DFT results

Formula & Space group & Case & Functional & Remark & Result \\
\hline
monoclinic LaCN$_2$F & P2$_1$/m & - & HISS & - & theoretical lowest direct bandgap 5.035 eV \\
monoclinic Y$_8$P$_4$Se$_3$ & C2/m & neutral phosphorus vacancy (site 3 of 3), 30 atoms per supercell & r²SCAN & - & mean outward displacement of first-shell atoms from the defect site 0.073 Å; largest host-atom relaxation distance 0.094 Å \\
rhombohedral Na$_2$CdSnBr$_6$ & R3 & neutral bromine interstitial, vs. pure elements, 30 atoms/cell & SCAN+rVV10 & doubtful: it includes the strain energy of another functional's geometry & formation enthalpy 0.17 eV \\
rhombohedral KBiSe$_2$ & R3m & - & GGA-PBEsol & - & formation enthalpy -0.77 eV/atom \\
orthorhombic Fe$_6$Co$_5$NiPt$_2$ & Amm2 & - & EAM (force field) & - & bulk elastic modulus 205 GPa \\
tetragonal CsCuF$_3$ & P4/mbm & - & DFT-LDA & - & electronic DOS in a window of about ±0.2 eV centered on the Fermi energy 0.231 states/eV per atom; largest atomic spin magnetic moment 0.001 Bohr magnetons \\
monoclinic MgSiPAs & Cc & (010) face, slab thickness = 8.3 Å & HSE & - & theoretical lowest direct bandgap 1.561 eV \\
In2Al3P5 & Cm & neutral In-on-P antisite (site 5 of 5), 30-atom cell & r²SCAN & - & mean outward displacement of first-shell atoms from the defect site 0.237 Å; largest host-atom relaxation distance 0.269 Å \\
rhombohedral ScMoO$_2$ & R$\bar{3}$m & (10$\bar{1}$0) face, slab thickness = 8.7 Å & GGA-PBEsol & - & vacuum work function 4.08 eV \\
tetragonal MnFeCo$_2$ & I$\bar{4}$m2 & neutral iron-on-manganese antisite, 32 atoms per supercell & HSE & - & electronic DOS in a window of about ±0.4 eV centered on the Fermi energy 0.298 states/eV per atom; spin polarization near the Fermi level -46.63 %; net μ$_{spin}$ per cell 81.02 Bohr magnetons; largest atomic spin magnetic moment 3.727 Bohr magnetons \\
Fe7Ni & I4/mmm & - & PBEsol+DMFT & - & largest screened d-shell local moment in the paramagnetic phase 1.841 Bohr magnetons; maximum instantaneous local moment of a d shell 2.377 Bohr magnetons \\
tetragonal MgAg$_2$Cu & I4/mmm & (100) face, slab thickness = 8.0 Å & HSE03 & - & theoretical band gap 0.00 eV \\
cubic YRuIn$_3$ & Pm$\bar{3}$m & neutral ruthenium-on-indium antisite (14-fold site), 30 atoms per supercell & r2SCAN+SOC & - & electronic DOS in a window of about ±0.4 eV centered on the Fermi energy 0.588 states/eV per atom \\
rhombohedral RaWF$_6$ & R$\bar{3}$m & (11$\bar{2}$0) face, slab thickness = 3.8 Å & GGA-PBEsol & - & surface energy per unit area 0.22 J/m2 \\
monoclinic Fe$_3$Pt$_2$Ni & C2/m & - & r²SCAN & - & lowest Γ-point phonon frequency excluding acoustic modes (imaginary reported as negative) 62.22 cm^-1 \\
orthorhombic Zn$_3$STe$_2$ & Imm2 & - & WC & doubtful & hole eff. mass (directional harmonic avg.) 0.217 mₑ \\
triclinic Zn$_{12}$Si$_5$GeO$_{24}$ & P1 & - & r²SCAN & - & volume 12.5 A^3/atom \\
orthorhombic Au$_8$Ag$_3$Al$_2$ & Cmmm & - & r²SCAN & - & formation enthalpy -0.15 eV/atom \\
Sr3Co2O4Cl2 & I4/mmm & (101) surface, 11.4 Å film & r2SCAN+rVV10 & doubtful & electronic DOS in a window of about ±0.2 eV centered on the Fermi energy 0.158 states/eV per atom \\
Ti2NbCo3 & Imma & - & HSE & - & theoretical band gap 0.00 eV \\
tetragonal YAlN$_2$ & P$\bar{4}$m2 & germanium dopant on an aluminum site, on 1 of 8 sublattice sites & r²SCAN & - & ΔE$_{sub}$ 3.45 eV \\
tetragonal La$_2$Au$_4$InGa$_3$ & P$\bar{4}$m2 & neutral lanthanum interstitial, 30 atoms per supercell & r²SCAN & - & largest host-atom relaxation distance 2.271 Å \\
rhombohedral TaCr$_3$S$_8$ & R$\bar{3}$m & neutral sulfur vacancy (next to 3 Cr), vs. pure elements, 24 atoms/cell & r²SCAN & - & formation enthalpy 0.89 eV \\
rhombohedral Sc$_4$Pt$_2$PdCu & R$\bar{3}$m & - & HSEsol & - & electronic DOS in a window of about ±0.4 eV centered on the Fermi energy 0.474 states/eV per atom \\